Simulation summary

* Zr2InC MAX phase in P63/mmc: DFT (PBEsol) phonon-limited resistivity at 300 K along the best direction 10.51 μΩ cm, ratio of the highest to the lowest resistivity by direction 5.20, phonon-limited resistivity at 77 K by Ziman's formula 1.92 μΩ cm, rise of the phonon-limited resistivity with temperature at 300 K 0.393 % per K, Drude lifetime of the electrons at 300 K 24.3 fs, plasma energy in PBEsol 3.74 eV